| Formula | Space group | Case | Theory | IP [eV] |
|---|---|---|---|---|
| ordered Sn₀.₇₅Ge₀.₂₅S₂ | P2/m | nanosheet, 2 layers thick | PBE0@PBE | 7.6 |
| wurtzite magnesium telluride (10-10) | - | 11.9 Å thick film | DFT-LDA | 6.0 |